Calculated properties

intermetallic Nb2WCo5 [Imm2], in the Nb2WMo5 lattice / r2SCAN meta-GGA / average DOS within approximately ±0.2 eV of the Fermi level 1.044 states/eV per atom / spin polarization near EF -16.77 % / maximum site-projected spin moment 2.098 μB
intermetallic SrZn2Au2Al2 [R-3m] / DFT (PBEsol) / average DOS within approximately ±0.2 eV of the Fermi level 0.455 states/eV per atom / C11 126.1 GPa / C12 73.68 GPa / C13 51.90 GPa / C33 72.08 GPa / C44 -11.76 GPa
intermetallic Ni2Al3 [I4/mmm] / r2SCAN meta-GGA / average DOS within approximately ±0.2 eV of the Fermi level 0.247 states/eV per atom
beta-MoGe2 [I4/mmm], +1.6% uniaxial strain along [110] / r2SCAN meta-GGA / average DOS within approximately ±0.2 eV of the Fermi level 0.146 states/eV per atom / strain energy per atom 4.061 meV/atom / σ (uniaxial, tension positive) 5.595 GPa
In2GaS [Cmcm], -1% biaxial strain in the (010) plane / r2SCAN+SOC / average DOS within approximately ±0.2 eV of the Fermi level 0.342 states/eV per atom
Ag3Ru4 [R-3m] / vdW-DF2 / average DOS within approximately ±0.2 eV of the Fermi level 1.133 states/eV per atom
Fe2Co3PtNi2 [Cmmm] / r2SCAN meta-GGA / average DOS within approximately ±0.2 eV of the Fermi level 0.566 states/eV per atom / spin polarization near EF -49.51 % / maximum site-projected spin moment 3.120 μB / orbital magnetic moment μL of the most magnetic species 0.059 μB
tantalum iron phosphide Ta6FeP2 [P-62m], +1.12% shear deformation between [1-100] and [11-20] / DFT (PBEsol) / average DOS within approximately ±0.2 eV of the Fermi level 0.701 states/eV per atom / strain energy per atom 0.645 meV/atom / shearing stress 1.190 GPa
Al3NiS6 [R-3] / r2SCAN meta-GGA / average DOS within approximately ±0.2 eV of the Fermi level 0.316 states/eV per atom / spin polarization near EF 88.73 % / maximum site-projected spin moment 0.995 μB
intermetallic CoPd7 [I4/mmm] / DFT (PBEsol) / average DOS within approximately ±0.2 eV of the Fermi level 1.461 states/eV per atom / spin polarization near EF -46.73 % / maximum site-projected spin moment 2.115 μB / MAE per atom (> 0 for easy axis) -0.011 meV/atom / magnetocrystalline anisotropy energy density (positive for an easy axis) -0.127 MJ/m³ / orbital magnetic moment μL of the most magnetic species 0.123 μB
intermetallic PtCu3Al4 [Im-3m] / DFT-LDA / average DOS within approximately ±0.2 eV of the Fermi level 0.203 states/eV per atom
intermetallic RuIr [P-3m1], -1% equibiaxial strain in (0001) / DFT (PBEsol) (remark: doubtful: the average over energy may be far from the value at the Fermi level itself, and can even change the other way) / average DOS within approximately ±0.2 eV of the Fermi level 0.867 states/eV per atom
CuClI [P21/m] / DFT-LDA / average DOS within approximately ±0.2 eV of the Fermi level 1.244 states/eV per atom
intermetallic Fe2NiSn [P4/mmm] / HSE06 hybrid DFT / average DOS within approximately ±0.2 eV of the Fermi level 0.330 states/eV per atom / spin polarization near EF -30.42 % / isotropic shear modulus μ (Hill approximation) 62.58 GPa / isotropic Young's modulus in the Voigt–Reuss–Hill (VRH) scheme 162.0 GPa / C11 192.8 GPa / C12 144.8 GPa
intermetallic Sc2FeAg [P4/mmm] / HSE06 hybrid DFT / average DOS within approximately ±0.2 eV of the Fermi level 0.327 states/eV per atom / ⟨vF⟩ 7.267 10⁵ m/s
intermetallic PtCu3Al6 [P3m1] / SCAN / average DOS within approximately ±0.2 eV of the Fermi level 0.274 states/eV per atom
Os6BSi2 [P-62m] / PBEsol+SOC / average DOS within approximately ±0.2 eV of the Fermi level 0.650 states/eV per atom
La3Ru2Si3 [C2/m] / r2SCAN meta-GGA / average DOS within approximately ±0.2 eV of the Fermi level 0.385 states/eV per atom
nickel tantalum selenide NiTa2Se6 [C2/m] / r2SCAN meta-GGA / average DOS within approximately ±0.2 eV of the Fermi level 0.164 states/eV per atom
Au6Cd [R-3] / DFT (PBEsol) / average DOS within approximately ±0.2 eV of the Fermi level 0.270 states/eV per atom
cobalt nitride Co2N [P-31m] / MS0 / average DOS within approximately ±0.2 eV of the Fermi level 0.865 states/eV per atom
magnesium cadmium copper oxide MgCd2Cu2O5 [Cm] / DFT (PBEsol) (remark: not the ground state) / average DOS within approximately ±0.2 eV of the Fermi level 0.325 states/eV per atom / spin polarization near EF -35.34 % / maximum site-projected spin moment 0.533 μB
B2 NiMn, -0.5% equibiaxial strain in (001) / PBEsol+SOC / average DOS within approximately ±0.2 eV of the Fermi level 0.762 states/eV per atom / maximum site-projected spin moment 3.417 μB / magnitude of the largest atomic orbital magnetic moment 0.048 μB
intermetallic Co7Au [Fm-3m] / BEEF-vdW / average DOS within approximately ±0.2 eV of the Fermi level 1.293 states/eV per atom / spin polarization near EF -80.85 % / maximum site-projected spin moment 1.752 μB